Formula	Space group	System	Functional	Remark	Result
the reaction N2H4* → 2 NH2* on Mo(110) precovered with 1.7 C6H6 per nm²	-	1.75 nm² cell	rev-vdW-DF2	this method missed its lab check on clean surfaces' barriers; the clean surface's cell may differ in width	ΔE_a,app (covered − clean), with gas-phase reference states 0.28 eV
hydroxyl-terminated wurtzite ZnO(0001) with bridging OH at a surface density of 5.6 nm⁻²	-	surface Zn atom (bonded to 4 O; 1.3 Å below the adsorbate-free surface's top heavy atom; one of 3 alike) beside the adsorbed product of the step O-H* + InEt3 → O-InEt2* + C2H6, surface coverage 0.92 nm⁻²	r2SCAN ΔSCF on r2SCAN+rVV10 geometries	its lab check passed, but had no case like this; the slab has an unscreened polarization field; the slab's own field lowers the top's lines by roughly 0.2 eV against the substrate's; its calibration, in a metal, may not carry over; the product may have lower forms	Zn 2p3/2 core ionization energy (relative to the vacuum level of the surface with no adsorbate, calibrated using one experimental peak) 1024.64 eV
gallium vacancy in the vicinity of the interface between a pseudomorphic Al0.5Ga0.5N layer and GaN(0001)	-	1.0 Å into Al0.5Ga0.5N from interface 2, N-face GaN (000-1) / Al0.5Ga0.5N, 4-fold N coordination	HSE06	one site in one model; this method missed its lab check	effective electron correlation energy, U_eff, of the defect in charge state -1 0.44 eV; effective electron correlation energy, U_eff, of the defect in charge state -2 0.35 eV
gaseous pyridine	-	C atom (bonded to H and 2 C; the higher in binding energy of 2 such), gas phase, single molecule	all-electron r2SCAN ΔSCF on r2SCAN+rVV10 geometries	-	carbon 1s core-electron binding energy shift (ΔCEBE) from C bonded to 4 H in gaseous CH4 0.16 eV
(0001) surface of AlN with three quarters of the outermost aluminum atoms bonded to OH and the remainder to H2O	-	band of the Al-O stretch of OH bonded to Al (mixed with the bend of OH bonded to Al; motion of the slab's own bonds; the higher in wavenumber of 2 such; 2 modes per cell), slab model with a cell area of 1.0 nm²	rev-vdW-DF2	the slab has an unscreened polarization field	average length of the stretching bonds 1.775 angstrom
iridium (100) surface, bare before adsorption, with 13.6 × 10¹⁴ I atoms/cm² adsorbed	-	in-plane supercell area: 1.18 nm2	r2SCAN+rVV10	a rebuilt layer, which a real surface needn't reach	number of back bonds broken in the simulation cell 16
the reaction Ru(cyclo[CH2CHCHCHCHCH])(C6H6)* → Ru(C6H6)* + cyclo[CH2CHCHCHCHCH]* on Ru(10-15)	-	-	harmonic transition-state theory on optB88-vdW//rev-vdW-DF2	the same calculation in rev-vdW-DF2 missed its lab check on barriers; an adsorbate's ring lies on the surface, and has nearly left its metal	log10 of the forward rate coefficient in s⁻¹ at 200 °C 8.7; log10 of the forward rate coefficient in s⁻¹ at 300 °C 9.5; log10 of the forward rate coefficient in s⁻¹ at 400 °C 10.1
Si-I	-	Be(i) defect, charge +1, spin 1/2, about D3d symmetry, nucleus: Si with 4 Si at 2.35 to 2.36 Å, 3.56 Å from the atom with the most spin, mean of 6 alike	r2SCAN on HSE06 geometries	-	integrated spin magnetization in the atom's Voronoi volume 0.021 electrons
wurtzite GaN	P6_3mc	In(Ga)-V(Ga), total magnetic moment 2 μB for q = +1 and 3 μB for q = 0	DD-r2SCAN	the same atoms are lower as another defect; may be a broken-symmetry spin state; the spin is unsure	mass-weighted displacement ΔQ between charge states +1 and 0 2.09 amu^½ Å; max. atomic displacement, +1/0 0.23 angstrom
the aqueous oxidation of the Si-Si bond of Si(OH)3-SiH2OH (a cluster model of silicon) by H2O2	-	3 further explicit waters, etchant at 1 mol/L, multistep oxidation	DLPNO-CCSD(T)/CBS//B3LYP-D4 plus ωB97M-V/SMD solvation	this method missed its lab check	Gibbs energy change ΔG for forming the prereaction complex from the separated reactants at 25 °C 18.7 kJ/mol; Gibbs activation energy ΔG‡ of TS1 measured from the separate reactants (2 H transfers with formation of the Si-O bond, 25 °C) 87.0 kJ/mol; ΔG of the first intermediate (adduct) vs. separated reactants at 25 °C 77.9 kJ/mol; Gibbs free energy of the second intermediate (adduct) relative to the separated reactants at 25 °C 57.1 kJ/mol; Gibbs energy of the third transition state relative to the separated reactants (Si-O forms, Si-Si breaks, O-O breaks and 2 H transfers, 25 °C) 90.0 kJ/mol; ΔG_PC relative to isolated reactants (T = 25 °C) -580.8 kJ/mol
NTa	P-62m	ε polymorph, pulled along [0001] with the five other stress components held at zero	RPBE	past the first instability in r2SCAN	true axial stress σ_t under 35% tensile strain 68.8 GPa; true axial stress σ_t under 37.5% tensile strain 68.3 GPa; true axial stress σ_t under 40% tensile strain 67.2 GPa
freestanding (101)-oriented HfO2 thin film 8 cation layers thick, cut from the ferroelectric orthorhombic Pca2_1 phase	-	polarization along c, fluorine substituted for oxygen 2:1 on both surfaces, 3 O replaced per surface per 36 Å² cell	r2SCAN+rVV10	not checked against measurements; includes the effect of the field from its faces' net charge; it may have no barrier to the lower form; only metastable	excess stress per surface in the direction of the 5.01 Å cell edge (positive values tensile) 0.90 N/m; half the slab's total excess 2D stress perpendicular to the 5.01 Å lattice vector (tensile positive) 0.79 N/m; magnitude of the shear component of the excess stress per face along the 5.01 Å axis 1.54 N/m